* Y2TeS (P63/mmc), (11-20) surface, 8.0 Å film: DFT-PBEsol density of states within about 0.2 eV of the Fermi level 0.754 states/eV per atom
* TiHfNbC3 (I4mm): DFT (r2SCAN) volume 11.3 Å³/atom
* (100)-oriented As2 La1 Zn1 surface (P4/nmm, #129), 6.1 Å film: hybrid DFT (HSE06) density of states within about 0.2 eV of the Fermi level 0.266 states/eV per atom
* ordered LaNi2Ge0.5Si1.5 (P-4m2, #115), neutral Ni vacancy (site 1 of 3), 30-atom cell: MGGAC density of states within about 0.4 eV of the Fermi level 0.563 states/eV per atom
* Co2 La6 Pd1 (P-31m, #162): hybrid DFT (HSE06) calculated band gap 0.00 eV
* Hf1 N1 W1 (P3m1, #156), neutral Hf vacancy, 27-atom cell, from the pure elements: SevenNet-l3i5 (machine-learned potential) defect formation energy 2.40 eV
* Co3 Ge3 Mo1 Si1 (P1, #1): DFT (r2SCAN) mean distance from Ge to its 13 nearest neighbours 2.703 Å
* Ca4 Ir1 (I4_1/amd, #141), Ni incorporated on the Ir sublattice, 1 in 6: DFT-PBEsol substitution energy 0.97 eV
* SrHgSn (Cmc21), Na substituting for Sr, 1 in 8: DFT (r2SCAN) lattice constant a 4.932 Å, lattice constant b 8.536 Å, lattice constant c 8.198 Å, mean distance from the doped site to its 14 nearest neighbours 3.564 Å, change in volume per atom -1.925 %
* (100)-oriented C4 Hf1 Nb5 surface (C2/m, #12), 19.9 Å film: r2SCAN+SOC density of states within about 0.2 eV of the Fermi level 0.478 states/eV per atom
* Pt5Al3 (Pbam): AM05 density of states within about 0.4 eV of the Fermi level 0.293 states/eV per atom
* Nb3W2Mo4 (P-3m1), (10-10) surface, 3.9 Å film: DFT-PBEsol (remark: doubtful) density of states within about 0.2 eV of the Fermi level 1.010 states/eV per atom
* Ga1 Se2 Tl1 (I4/mcm, #140): PBEsol+D3 bulk modulus 38 GPa
* Hf1 Sb4 Ta3 (R3, #146): DFT (r2SCAN) transverse speed of sound in a polycrystal 2.312 km/s, elastic Debye temperature 281.8 K
* Hf5 Si3 Zr1 (Amm2, #38): DFT (r2SCAN) mean distance from Zr to its 11 nearest neighbours 3.045 Å
* CoPtNi2Al4 (P4mm), (110) surface, 8.1 Å film: DFT (r2SCAN) work function 4.88 eV
* Pt3Cu (C2/m), neutral Pt vacancy (next to 12 Pt), 36-atom cell: DFT (r2SCAN) density of states within about 0.4 eV of the Fermi level 0.992 states/eV per atom
* Co1 Ni4 Pd1 (C2/m, #12): DFT-PBEsol lattice constant a 10.78 Å, lattice constant b 2.532 Å, lattice constant c 5.059 Å, density 9.895 g/cm³, mean distance to the nearest neighbour 2.454 Å, mean distance from Co to its 12 nearest neighbours 2.511 Å
* ordered In0.5Ga0.5S0.375Se0.625 (P3m1, #156), neutral In vacancy (site 4 of 4), 48-atom cell, from the pure elements: mBEEF (remark: doubtful: it includes the strain energy of another functional's geometry) defect formation energy 3.01 eV
* ordered Mg0.125Cd0.5Zn0.375S (P3m1, #156): hybrid DFT (HSE06) calculated widest gap near the Fermi level 2.403 eV, calculated gap between filled and empty levels 2.403 eV
* Cu5 O8 Zn1 (F-43m, #216), neutral O vacancy (next to 4 Cu), 28-atom cell: DFT (r2SCAN) density of states within about 0.4 eV of the Fermi level 0.428 states/eV per atom, spin polarisation near the Fermi level -20.12 %, net spin moment of the cell 9.985 μB, largest spin moment on one atom 0.968 μB
* Nb2 Sc1 Si2 (P4/mbm, #127): rMS-RPBEl density of states within about 0.4 eV of the Fermi level 0.477 states/eV per atom
* (010)-oriented Hf3 Mo2 Pd1 surface (Cmmm, #65), 20.6 Å film: hybrid DFT (HSE06) (remark: doubtful: it includes the strain energy of another functional's geometry) surface energy 2.69 J/m2
* α-Ti, substitutional Sr dopant, 5.56% Sr: DFT-PBEsol density of states within about 0.4 eV of the Fermi level 1.309 states/eV per atom